Computed values

HfZrO4 (space group P2_1), Re_Hf, ordered alloy | HSE06 (remark: spin-orbit coupling matters here, and is left out; less sure for a partly filled d or f shell; the host's gap may be too narrow) | triple donor level (3+/2+) above Ev 1.61 eV | triple donor level (3+/2+) below Ec 4.13 eV | double donor level (2+/+) above Ev 1.92 eV | double donor level (2+/+) below Ec 3.82 eV | donor level (+/0) above Ev 3.00 eV | donor ionization energy (+/0) 2.74 eV
4H-SiC, B_Si-Sc_Si associate, 4H structure, net charge -1, Cs-symmetric geometry | PBEsol at r2SCAN's lattice | mean B–C distance (defect B to 3 C neighbours) 1.711 angstrom
α-Al2O3 (space group R-3c), Se_O, q = +4, off-site relaxation to a geometry resembling Se_i + neighboring vacancy | r2SCAN + T-matrix (remark: not checked against measurements; the defect's scattering is probably a little low; a charged defect's resonance can depend on the cell's size) | lowest resonance frequency in phonon scattering from the phase shifts, including broad resonances 3.4 THz
thermal ALD of NiSi on Ni/Si-terminated NiSi(111) from Ni(dmap)2, then SiH2I2, doses: 10 Pa for 2 s then 100 Pa for 10 s, with 5 s purges, dmap: 1-dimethylamino-2-propoxide | a mean-field microkinetic model on rev-vdW-DF2 (worse than guessing on published processes) (remark: this model missed its lab check; the precursor already loosens a ligand as it lands; the model has no sink for the precursor's carbon, so any that stays limits growth; some by-products' volatility is assumed; saturation is unsure, as dense layers rebuild the surface; self-limited growth, with solid SiO2 favoured) | net growth per cycle of nickel at a deposition temperature of 300 °C 1.0 atoms/nm² | net growth per cycle of silicon at a deposition temperature of 300 °C 1.0 atoms/nm² | net growth per cycle of nickel at a deposition temperature of 400 °C 0.72 atoms/nm² | net growth per cycle of silicon at a deposition temperature of 400 °C 0.80 atoms/nm²
bare amorphous InGaZnO4 plus 6.0 HCl/nm², recoil ejection of H2O from the surface, one run with H2O recoiling as a unit at an initial 2.936 eV along the outward normal, bound to the surface by 1 O–Ga bond, its O starting 1.87 Å below the uppermost atom, 1.16 nm² supercell at 0 K | r2SCAN molecular dynamics (remark: may be off, as the trajectory didn't conserve energy well; a learned potential made the glass) | potential energy gain after 140.8 fs 2.35 eV | potential energy gain after 169.3 fs 2.40 eV | potential energy gain after 197.8 fs 2.50 eV
one F atom on free-standing graphene with a divacancy whose 4 rim atoms are replaced by N, where it lands | r2SCAN+rVV10 | absolute height relative to the sheet midplane 1.74 angstrom | Bader charge q on the F atom -0.59 e | magnetic moment in the PAW sphere of F 0.05 μB | shortest distance between the guest F and the C atoms of the sheet 1.47 angstrom | maximum atomic displacement in the sheet 0.79 angstrom
HfN (space group Fm-3m), Y impurity, element-rich limits at μi = μi(pure element) or where a vacancy formation energy reaches zero, other compounds neglected | r2SCAN (remark: this method missed its lab check) | activation energy for Hf-vacancy-mediated diffusion at equilibrium under Hf-rich conditions, referenced to the most stable site 5.53 eV | equilibrium Ea for Hf-vacancy-assisted diffusion from the ground-state site, N-rich 4.64 eV
Si2CN4 (space group Aea2), Mo_C | DD-RSH-CAM | nearest-neighbour Mo–N distance, charge state -1 1.74 angstrom | Mo displacement from the ideal lattice site, charge state -1 1.22 angstrom | nearest-neighbour Mo–N distance, charge state -3 1.76 angstrom | Mo displacement from the ideal lattice site, charge state -3 1.20 angstrom | nearest-neighbour Mo–N distance, charge state -4 1.77 angstrom | Mo displacement from the ideal lattice site, charge state -4 1.53 angstrom
polar orthorhombic HfO2 (space group Pca2_1), C_O, 4-coordinate O site, mean O–Hf bond length 2.18 Å, spin-only moments 0 μB (charge +4) and 1 μB (charge +3), charge +3 in a higher-lying local minimum | HSE06 (remark: it has rearranged away from the named sites; such values missed their lab check) | Franck–Condon shift dFC in charge state +4, from the geometry of charge state +3 1.39 eV | SHR in charge state +4, from the geometry of charge state +3 67 | ħω_eff, charge state q = +4, along the +4/+3 configuration coordinate 17 meV | ħω_eff, charge state q = +3, along the +4/+3 configuration coordinate 18 meV | photoluminescence linewidth at 0 K for recombination of a valence-band hole with the defect in charge state +3 0.47 eV
Ru (space group P6_3/mmc), defect pair of aluminum and off-center fluorine, each replacing one ruthenium atom,, 96 atoms in the defect-free supercell | PBEsol on rescaled r2SCAN geometries (remark: the same calculation in r2SCAN missed its lab check on indium's pairs in Cu and Ag; may include binding to the vacancy beside F; the interaction reaches far, so further shells and periodic images may matter) | maximum binding energy among the configurations examined (attraction positive) 0.755 eV
reaction W((CH3)3CN)2(N(CH3)2)2* → W((CH3)3CN)2(CH3NCH2)(N(CH3)2)* + H* on Si-terminated tetragonal WSi2(112) | RPBE//rev-vdW-DF2 (remark: this method puts whole depositions too far uphill) | energy change of the surface reaction, each species adsorbed on its own 0.02 eV
Si, Bi_Si-C_Si associate, charge 0, spin 1/2, about C3v symmetry, nucleus: Si with 4 Si at 2.33 to 2.36 Å, 6.46 Å from the atom with the most spin, mean of 3 alike | HSE06 | Voronoi spin population of the atom 0.016 electrons | d-orbital spin population in the atom's PAW sphere 0.002 electrons
the aqueous cleavage of the Si-N bond of Si(OH)3-NH2 (a cluster model of silicon nitride) by HF, 4 further explicit waters, etchant at 1 mol/L, associative path | DLPNO-CCSD(T)/CBS//B3LYP-D4 plus ωB97M-V/SMD solvation (remark: this method missed its lab check; ωB97M-V's Si-N barriers are far below those from measured etch rates) | ΔG‡ at 25 °C (maximum rise in G from the reactants or any prior minimum) 15.8 kJ/mol | log10 of the reaction rate per bond in 1/s from the Eyring equation at 25 °C with 1 M etchant 10.0
4-atom niobium cluster on the (111) surface of rhodium, lowest-energy structure found, unreacted with the surface | PBEsol (remark: the same calculation in r2SCAN+rVV10 missed its lab check) | binding energy per atom relative to isolated adatoms (positive = bound) -0.29 eV | E_(N−1) + E1 − EN (adsorbed clusters and isolated adatom) -0.45 eV | formation energy per atom with respect to bulk metal 0.32 eV | dissociation energy into adsorbed 2-atom and 2-atom clusters -0.36 eV
oxygen vacancy near the a-SiO2/a-InGaZnO4 interface (model 2), 0.5 Å into the amorphous InGaZnO4 from interface 2, total charge 0, reaction: the O vacancy + H2 → 2 H on its cations | r2SCAN+rVV10 (remark: one path at one site in one model; not checked against measurements) | EIS − E(site⁰) − E(H2, gas) 0.24 eV | ΔETS vs. neutral site + H2(g) 1.41 eV | final-state energy, EFS, with the bare neutral site and H2 in the gas phase as the energy zero -0.75 eV
HfB2 (space group P6/mmm), dissolved Mo, rich limits set by the pure elements or spontaneous vacancies, ignoring other compounds | optB86b-vdW on r2SCAN geometries (remark: not checked against measurements; may not be converged with the cell's size; this route is in doubt) | equilibrium Ea for interstitial diffusion from the ground-state site, Hf-rich 12.38 eV | equilibrium Ea for interstitial diffusion from the ground-state site, B-rich 15.50 eV
amorphous InGaZnO_x (In/Ga/Zn molar ratio 3/1/1), O atom (bonded to 1 In, 1 Ga and 1 Zn; 2.53 Å from the defect) at interstitial H (charge -1; as H on metal; nearest metals In at 1.9 Å, In at 1.9 Å, Ga at 3.2 Å, Ga at 3.3 Å and Ga at 3.3 Å) | LAK on r2SCAN geometries (remark: such values missed their lab check; a learned potential made the glass; usually not the lowest form at this charge) | ¹⁷O quadrupolar coupling constant C_Q 4.21 MHz
the reaction Si2H6* → 2 SiH3* on Si-terminated TaSi2(10-12) precovered with 9.2 Cl per nm², 1.53 nm² cell | RPBE//rev-vdW-DF2 (remark: not checked against measurements; the surface itself rearranges; the layer rearranges into a lower form than its reference; it may split as it lands; the layer rearranges into a higher form than its reference, and a lower one may exist; the layer has a lower arrangement that the search missed; may include a further rebuilding of the surface; the layer is metastable) | energy change of the surface reaction, each species adsorbed on its own 3.10 eV
bare TiO2(110) in the rutile structure, ordered monolayer of the carboxylic acid C19H38O2 (R-COOH → RCOO* + H*, R = octadecyl, H* on a surface anion), surface density 5.23 molecules per nm², 2 in each cell | r2SCAN+rVV10 on rev-vdW-DF2 geometries (remark: this kind of calculation missed its lab check; sensitive to the slab's thickness; such changes were mostly too negative; not every molecule is bonded to the surface; protons moved, so the layer isn't quite the equation's product) | work function shift ΔΦ on coating (vacuum-level step, excluding band bending) -2.14 eV
GaAs, Si_As-Si_As associate, charge -1, spin 1/2, about C2v symmetry, nucleus: Si with 4 Ga at 2.38 to 2.44 Å, part of the defect and with the most spin, mean of 2 alike | r2SCAN on HSE06 geometries (remark: probably depends on the cell's size) | Voronoi spin population of the atom 0.123 electrons
SiF3-NHSiH3 + H2O reaction in aqueous solution (Si–N cleavage, silicon nitride cluster model), cluster-continuum, 1 added explicit waters, pure H2O, addition–elimination via an adduct | r2SCAN-D4/SMD//B3LYP-D4 (remark: this method missed its lab check; the change with temperature is unreliable; ωB97M-V's Si-N barriers are far below those from measured etch rates) | log10 of the pseudo-first-order Eyring rate constant per bond in s⁻¹ at 80 °C in pure water 4.4 | log10 of the pseudo-first-order Eyring rate constant per bond in s⁻¹ at 160 °C in pure water 4.3
In-substituted CdTe (F-43m, 6.25% In occupancy on the Cd site, 9.0×10²⁰ cm⁻³), periodically repeated neutral impurity, at the pure host's r2SCAN+rVV10 lattice constants, SOC not included | r2SCAN (remark: not checked against measurements; its carriers are neither clearly free nor bound) | calculated shift in bandgap energy from the undoped to the doped crystal (host-like band edges) -0.177 eV
amorphous InGaZnO_x (In/Ga/Zn molar ratio 1/3/2), O atom (of a hydroxyl; neighbours Ga at 1.87 Å (which has 4 O), In at 2.20 Å (5 O); H at 0.975 Å; 0.97 Å from the defect) at interstitial H (charge +1; as a hydroxyl; nearest metals Ga at 2.4 Å, In at 2.6 Å, Ga at 2.7 Å, Zn at 2.9 Å and Ga at 3.2 Å) | r2SCAN (remark: not checked against measurements; a learned potential made the glass; without the cell's charged background, about 0.2 eV higher per unit of positive charge; with the core hole its sign may differ) | initial-state ΔBE(O 1s) vs. the O mean in the defect-free film 0.96 eV | initial-state O 1s core-level shift (CLS) from the same atom's binding energy in the pristine structure 1.42 eV
aniline adsorbed on Ge(111), with one Cl on each top Ge atom, non-dissociative adsorption, θ = 0.80 nm⁻² | HSE06-D3//r2SCAN+rVV10 (remark: not checked against measurements) | E_ads (negative for stable adsorption) -0.42 eV
V_O with 2 added H near the a-La2O3/a-HfO2 interface, 0.5 Å into the a-HfO2 from interface 1 | r2SCAN (remark: one site in one model; its depth differs with its charge; not checked against measurements) | binding energy against dissociation into 2 free H atoms (positive = bound), with charge +1 conserved 4.82 eV
excess Re atom in non-crystalline Ni50Ta50, relaxed from the largest voids, site-averaged | r2SCAN (remark: a learned potential made the glass) | Bader charge of Re at its equilibrium site -0.98 e | QTAIM atomic volume of Re at the equilibrium position 18.8 Å³ | magnetic moment of Re at rest 0 μB | relaxed NN distance around Re 2.47 angstrom
bare Mo(110), ordered monolayer of the sulfonic acid C6H6O3S (R-SO3H → RSO3* + ½ H2, R = phenyl) | optB88-vdW on rev-vdW-DF2 geometries (remark: this kind of calculation missed its lab check) | packing density with the lowest energy per molecule among 3.58, 4.09 and 4.77 4.77 molecules/nm²
Zr(NEtMe)4 adsorbed on a free monolayer of MoS2, with one top S in 16 missing, coverage 0.72 per nm², intact | r2SCAN+rVV10 (remark: the gap nearly closes, so it's sensitive to the cell and method) | surface deformation energy 0.00 eV | ΔE_def of the adsorbate 0.19 eV | interaction energy (E_int) of the distorted fragments, adsorbate and surface -1.13 eV | ΔEc,nl on adsorption (nonlocal dispersion term) -0.85 eV
A-type La2O3, Zr interstitial migration, path: the lowest for long-range travel within one plane, charge +2 | r2SCAN (remark: a rival form or path lies close; not checked against measurements) | migration volume ΔVm = ∂Em/∂P 22.9 Å³
uncharged aqueous species [Pb(C5H7O2)(OH)], trigonal pyramidal, singlet, ligand bound by 2 carbonyl O; ligand, in any protonation state: acetylacetonate | ωB97M-V/SMD//B3LYP-D4 with 12 explicit outer waters | net intrinsic atomic orbital charge of the outer-sphere water molecules -0.30 e
amorphous indium silicon oxide (In:Si = 5:1 in atomic ratio) with interstitial hydrogen, 155-atom supercell, sample 2 | DD-PBE0 (remark: a learned potential made the glass; not checked against measurements) | charge transition level ε(+1/-1) below the CBM using the lowest-energy site of each charge state (-1 state restricted to the hydride) -0.61 eV | defect level +1/-1 below EC (positive = below the CBM), with each charge state at its minimum-energy site -0.17 eV
amorphous ternary oxide containing indium and gallium in a mole ratio of 2 to 1, O vacancy holding one H (charge 0; with one electron trapped on metals) | r2SCAN (remark: not checked against measurements; a learned potential made the glass; such forms are almost never the stable ones; most sites may ionize in a larger cell; some sites aren't minima in HSE06; some sites have a separate and much higher structure than the next lower charge's) | standard deviation of the full EPR spectrum due to In, Ga and H hyperfine coupling, averaged over 6 sites 373.7 mT | smallest overall electron spin resonance rms line width due to In, Ga and H hyperfine structure among 6 sites 93.2 mT | largest overall EPR linewidth (standard deviation) from In, Ga and H hyperfine interactions across 6 sites 552.2 mT | 1σ variation in the total rms hyperfine broadening of the ESR spectrum by In, Ga and H nuclei over 6 sites 162.9 mT